formula; space group; system; functional; remark; result
monoclinic P21/c ZrO2 co-doped with Y (6.25%) and Ta (6.25%) on the cation sublattice; -; zero stress, one Zr28Y2Ta2O64 special quasirandom structure (SQS); DFT (PBEsol); not checked against measurements; "shortest axis of the pseudocubic unit cell 5.135 Å; intermediate pseudocubic lattice constant 5.216 Å; pseudocubic long-axis length 5.300 Å"
gallium mononitride (GaN); #186; Al replacing Ga at a mixed edge–screw threading dislocation with an a+c Burgers vector, 1/3⟨11-23⟩ dislocation on (1-100), line parallel to [0001], energetically preferred core among those found, defect–defect distance along the line 10.4 Å; HSE06 on r2SCAN geometries; "the same calculation in r2SCAN missed its lab check in Si; may not be converged with the cell's size"; defect–dislocation interaction energy at defect charge q = 0, with attraction counted as positive 0.15 eV
α-cristobalite SiO2 (101) with a trimethylsiloxy grafting density of 2.4 nm⁻² and a surface OH density of 2.4 nm⁻²; -; "surface O atom (bonded to H and Si, and to Al of the adsorbate; 3.4 Å below the adsorbate-free surface's top heavy atom) beside intact adsorbed AlMe2Cl, 0.61 nm⁻² coverage"; r2SCAN on r2SCAN+rVV10 geometries; one of several forms of this termination; "net Bader charge of the oxygen atom in the ground state -1.52 e; Bader charge of O with the core hole (hole charge included) -0.95 e"
clean (001)-oriented monoclinic HfO2 surface; -; "surface O atom (bonded to 2 Hf, and to Mo of the adsorbate; level with the adsorbate-free surface's top heavy atom) beside intact adsorbed MoO2Cl2, 0.95 nm⁻² coverage"; PBEsol ΔSCF on r2SCAN+rVV10 geometries; "its lab check passed, but had no case like this; the surface is metastable, as it has a lower form; partly dissociated, with a bond stretched by over 18%; at best metastable, as a reacted form is lower; a bond of the surface opens"; "O 1s BE (vs. E_vac of the adsorbate-free surface, one-point calibration to experiment) 535.54 eV; ΔEB(O 1s) relative to the substrate line -0.64 eV"
amorphous In-Ga-Zn-O (In:Ga:Zn = 3:2:1); -; O atom (bonded to 3 In and 2 Zn at 2.00 to 2.45 Å), undefected host, quenched structure no. 2; HSE06 on r2SCAN geometries; "such values missed their lab check; a learned potential made the glass"; C_Q (e²qQ/h) of ¹⁷O 1.19 MHz
aqueous conversion of [Fe(C4H5O4)(OH)(H2O)4]⁺ (octahedral, sextet, ligand bound by 1 carboxyl O, protonated at carboxyl O) to [Fe(C4H4O4)(H2O)4]⁺ (octahedral, sextet, ligand bound by 2 carboxyl O); -; "balanced by liquid water; ligand, in any protonation state: succinate"; r2SCAN-D4/SMD//B3LYP-D4 with no outer waters; not checked against measurements; standard free energy change ΔG° at 25 °C 11.1 kJ/mol
O diffusion along the Σ5 (210)[001] symmetric tilt grain boundary in fcc Rh; -; -; DFT (PBEsol); the same calculation in r2SCAN missed its lab check; solute segregation energy from the preferred site in bulk rhodium (negative for binding) -1.65 eV
an isolated pair of neutral H and Rb atoms; -; lowest electronic state found, spin-unrestricted; scalar-relativistic r2SCAN; -; "⟨S²⟩(R = 0.05 Å) 0.00; ⟨S²⟩(R = 0.07 Å) 0.00; ⟨S²⟩(R = 0.1 Å) 0.00; ⟨S²⟩(R = 0.125 Å) 0.00; ⟨S²⟩(R = 0.15 Å) 0.00; ⟨S²⟩(R = 0.2 Å) 0.00"
TiN(100) (clean surface); -; "MoCl5 adsorbed on a full inhibitor layer of CF3COOH (bound by CF3COOH → C2O2F3* + ½ H2; 5.6 per nm²), surface cell area 1.78 nm², p = 10 Pa"; transition-state theory on optB88-vdW//r2SCAN+rVV10; "not checked against measurements; with estimated vibrations"; log10 of the equilibrium fractional coverage by the intact molecule at 400 °C, ignoring reactions -10.3
gas-phase reaction Co(nacnac)2 → Co(nacnac) + nacnac; -; nacnac: N,N'-dimethyl-2,4-pentanediiminato; ωB97M-V//PBE0-D3(BJ); not checked against measurements; "BDE at 298 K 426.0 kJ/mol; free energy change ΔG for the reaction at 298 K, 1 bar 360 kJ/mol; free energy change ΔG for the reaction at 500 K, 1 bar 313 kJ/mol; free energy change ΔG for the reaction at 700 K, 1 bar 267 kJ/mol"
the gas-phase reaction HfCp(OiPr)3 → HfCp(OH)(OiPr)2 + propene; -; -; ωB97M-V//PBE0-D3(BJ); not checked against measurements; "ΔrH(298 K) 70.5 kJ/mol; free energy change ΔG for the reaction at 298 K, 1 bar 11 kJ/mol; free energy change ΔG for the reaction at 500 K, 1 bar -31 kJ/mol; free energy change ΔG for the reaction at 700 K, 1 bar -75 kJ/mol"
hydroxylated wurtzite ZnO(0001) (5.6 bridging OH nm⁻²); -; reaction O-H* + SnI4 → O-SnI3* + HI (first ligand exchange), cell cross-section 1.08 nm² parallel to the surface; r2SCAN+rVV10; "not checked against measurements; the polar slab has an unscreened field"; "pre-reaction adsorption energy, negative when bound -3.07 eV; energy of the separated products relative to the separated reactants -1.08 eV; reaction energy from separated reactants to adsorbed products, before desorption -1.19 eV; ΔE_des of the gaseous product 0.11 eV"
wurtzite AlN with Sr on 12.5% of the cation sites and Zr on 12.5% of the cation sites; -; stress-free, one quasi-random Al36Sr6Zr6N48 cell, single domain; DFT (r2SCAN); not checked against measurements; "C11 275 GPa; C12 124 GPa; C13 106 GPa; C33 257 GPa; C44 80 GPa"
amorphous In-Ga-Zn-O (In:Ga:Zn = 5:1:3); -; "In atom (bonded to 6 O; to 5 O without the defect; 3.57 Å from the defect) at interstitial H (charge -1; as H on metal; nearest metals Zn at 1.7 Å, In at 1.7 Å, Zn at 2.5 Å, In at 3.1 Å and In at 3.3 Å)"; LAK on r2SCAN geometries; "such values missed their lab check, which had only other elements; a learned potential made the glass; usually not the lowest form at this charge"; ¹¹⁵In NQCC (C_Q) -259 MHz
N–Bi pair (neutral atoms, isolated); -; state: lowest found, energy reference: free atoms; scalar-relativistic ωB97M-V; not checked against measurements; "interaction energy ΔE_int at 0.2 Å 9176.2 eV; interaction energy ΔE_int at 0.25 Å 5727.6 eV; interaction energy ΔE_int at 0.3 Å 3731.0 eV; interaction energy ΔE_int at 0.35 Å 2526.5 eV; interaction energy ΔE_int at 0.4 Å 1778.5 eV; interaction energy ΔE_int at 0.45 Å 1289.0 eV"
amorphous InGaZnO4 of low density (4.75 g/cm³); -; "O atom (bonded to 2 Ga; to 2 Ga and 1 Zn without the defect; 1.91 Å from the defect) at interstitial H (charge +1; as a hydroxyl; nearest metals Ga at 2.5 Å, Ga at 2.7 Å, In at 2.8 Å, Ga at 3.3 Å and Ga at 3.9 Å)"; LAK on r2SCAN geometries; "such values missed their lab check; a learned potential made the glass; includes a lasting rearrangement of the glass"; C_Q (e²qQ/h) of ¹⁷O -5.99 MHz
clean Si(001)-(2×1) with a subsurface Sb atom under the reaction site; -; reaction SiH2Cl2(g) → SiHCl2* + H* (dissociative adsorption) at the two atoms of one dimer (bare Si and bare Si), cell cross-section 2.36 nm² parallel to the surface; r2SCAN+rVV10; -; "d(Si–Si) at the TS (bond formed) 2.74 Å; d(H–Si) at the TS (bond formed) 1.64 Å; R(Si-H) in the transition-state geometry, bond broken 1.66 Å; lower bound on the imaginary frequency of the transition state 84 cm-1"
H-covered Ge(001)-2×1; -; "reaction Si (second layer) + Ge (top layer) → Si (top layer) + Ge (second layer) (direct exchange between the top two layers; the two bonded atoms swap places directly, with no adatom or vacancy to help), 2.56 nm² cell"; r2SCAN+rVV10; not checked against measurements; reaction energy (negative = exothermic) -0.13 eV
elemental tantalum (Ta); #229; freestanding 1.87 nm (110) film, 8-atomic-layer film with current flowing along [001] at 300 K; RPBE on rescaled r2SCAN geometries; not checked against measurements; "width-normalised Sharvin conductance GSh/W 39.8 G₀/nm; ballistic conductance normalised to cross-sectional area 1.63 ×10¹⁵ S/m²; Sharvin conductance per unit area relative to the bulk value 0.936; σ/σ_bulk (same constant τ) 0.838"
H2 as a molecular interstitial in an amorphous oxide with cation composition Ga:Zn = 2:1; -; mean over sites beside voids; HSE06 (relaxed in HSE06) + transition-state theory with r2SCAN prefactors; "a learned potential made the glass; not checked against measurements"; "log10 of the lowest-barrier hop rate per second, H2 → H on metal + hydroxyl, charge 0, 100 °C 2.1; log10 of the lowest-barrier hop rate per second, H2 → H on metal + hydroxyl, charge 0, 250 °C 4.8; log10 of the lowest-barrier hop rate per second, H2 → H on metal + hydroxyl, charge 0, 400 °C 6.3"
hydrogenated amorphous silicon carbide (a-SiC:H, 42 at.% H, Si40C44H60 cell); -; reaction Si-CH3 + HF → Si-F + CH4 of one molecule with one Si-CH3 bond, at the bond with the lowest TS energy found; PBE0-D3(BJ) on r2SCAN+rVV10 geometries; "barely checked against measurements; the glass is a bond-switching model; probably about 0.2 eV too low, to judge by coupled cluster on molecules"; activation energy Ea from the lowest-energy pre-reaction state at the bond 1.64 eV
dinickel silicide (Ni2Si); #62; 0.2 atomic percent excess silicon; RPBE + transition-state theory with r2SCAN vibrations; "the same calculation in r2SCAN missed its lab check on diffusion in compounds; a lower path may exist"; "Arrhenius activation energy of the c-axis mass-transport diffusion coefficient of Si (not the tracer coefficient) at 300 °C 0.92 eV; log10 of the mass-transport (non-tracer) diffusion coefficient of Si along the c axis in cm²/s at 100 °C -20.9; log10 of the mass-transport (non-tracer) diffusion coefficient of Si along the c axis in cm²/s at 300 °C -15.9; log10 of the mass-transport (non-tracer) diffusion coefficient of Si along the c axis in cm²/s at 400 °C -14.7"
solid Ca(diglyme)(C2H12B2N)2 (C2H12B2N has SMILES [BH3-][N+]([BH3-])(C)C); -; molecular solid, orthorhombic Pnma, 4 formula units per unit cell; r2SCAN-D4//rev-vdW-DF2; the same calculation in rev-vdW-DF2 missed its lab check on differences between like compounds; "energy of sublimation in the static-lattice approximation 127.7 kJ/mol; sublimation enthalpy at 298 K, estimated as the static lattice energy magnitude minus 2RT 122.7 kJ/mol; DFT-D4 dispersion term in the electronic sublimation energy 68.2 kJ/mol"
the sublimation Ta2(OiPr)8(OMe)2(s) → Ta2(OiPr)8(OMe)2(g); -; molecular crystal, space group P-1, 1 formula unit per primitive cell; rev-vdW-DF2; "this method missed its lab check on differences between like compounds; this functional's sublimation energies depend on the pseudopotentials"; "energy of sublimation in the static-lattice approximation 151.7 kJ/mol; molar sublimation enthalpy Δ_subH_m(298 K) 149.3 kJ/mol; crystal dissociation energy into unrelaxed monomers 159.7 kJ/mol; conformational energy change from the in-crystal to the relaxed gas-phase geometry -7.9 kJ/mol"
perovskite SrTiO3:Ba (1 Ba_Sr per 4 f.u.); -; (001) film at -1% biaxial strain, space group Cmm2, pseudocubic axes a ≤ b; DFT (LDA); "not checked against measurements; for one orientation of the dopants; the cell is polar, so this may be a frozen ferroelectric's response; omits the quantum motion that keeps real SrTiO3 non-polar; includes local shifts around the defects"; ionic dipole moment per unit volume from formal charges 12.7 μC/cm²
bilayer of GaSe-type Ga2SSe (Se-Ga-Ga-S from the bottom) on H-MoTe2 in AbA CaaC stacking; -; stacking sequence read from the bottom up, capital letters denote anions, lattice-matched by strain; optB86b-vdW; not checked against measurements; "VBM relative to the vacuum level above -5.314 eV; EC − E_vac,top -4.344 eV"
regular indium-oxygen bond near the interface of amorphous Al2O3 on amorphous InGaZnO4; -; 3.3 Å into the amorphous InGaZnO4 from interface 2, total charge 0, reaction: In-O + H2O → In-OH + H-O; RPBE; "one path at one site in one model; may include a change elsewhere in the stack; not checked against measurements"; "energy change from the isolated neutral site and gaseous H2O to the initial state 0.55 eV; relative energy of the transition state (zero: separated neutral site and H2O gas molecule) 1.16 eV"
electron attachment to an isolated Pt(O2CH)2 molecule with dissociation into neutral Pt(O2CH) and the O2CH⁻ anion; -; -; ωB97M-V//ωB97X-D3(BJ); not checked against measurements; thermochemical onset at 0 K 1.15 eV
gaseous Ga(NEt2)3; -; name: tris(diethylamido)gallium; r2SCAN-D4//ωB97X-D3(BJ); this method's mean absolute error is over its lab check's limit; vertical IE 6.67 eV
amorphous Ga2O3; -; "O atom (bonded to 3 Ga; 2.60 Å from the defect) at an O vacancy (charge +2; the missing O was bonded to 3 Ga; nearest metals Ga at 1.8 Å, Ga at 2.2 Å, Ga at 2.4 Å, Ga at 2.4 Å and Ga at 3.2 Å)"; HSE06 on r2SCAN geometries; "such values missed their lab check; a learned potential made the glass; includes a lasting rearrangement of the glass"; C_Q (e²qQ/h) of ¹⁷O 6.07 MHz
β-Si3N4(0001) surface with 6.0 NH2/nm² and 6.0 NH/nm²; -; "reaction N-SiH(NMe2)2* + N2H4 → N-SiH(NMe2)(NHNH2)* + HNMe2 (co-reactant's ligand exchange; following N-H* + SiH(NMe2)3 → N-SiH(NMe2)2* + HNMe2; the grafted Si is bonded to one NH of the surface), cell cross-section 1.50 nm² parallel to the surface"; r2SCAN+rVV10; -; "d(H–N) at the TS (bond formed) 1.33 Å; d(Si–N) at the TS (bond formed) 1.90 Å; R(N-H) in the transition-state geometry, bond broken 1.25 Å; R(Si-N) in the transition-state geometry, bond broken 2.02 Å; lower bound on the imaginary frequency of the transition state 1200 cm-1"
the aqueous cleavage of the Si-N bond of Si(OH)3-NH2 (a cluster model of silicon nitride) by water (helped by NH3); -; 3 further explicit waters, etchant at 1 mol/L, associative path; B3LYP-D4/C-PCM; "this method missed its lab check; ωB97M-V's Si-N barriers are far below those from measured etch rates"; Gibbs free energy rise ΔG (25 °C, between the two barrier-defining points of ωB97M-V) 41.9 kJ/mol